First-principles data

Q: What does DFT-HSE06 give for substitutional scandium on the hafnium site paired with hydrogen at an interstitial site in monoclinic hafnium(IV) oxide (most favourable atomic arrangement for each defect charge) (remark: the pair may not be bound; it may have changed its form; not checked against measurements)?
A: The formation enthalpy change of the defect in charge state -2 with -2% equibiaxial strain in the (001) plane, Fermi energy at the valence-band edge is 252 meV.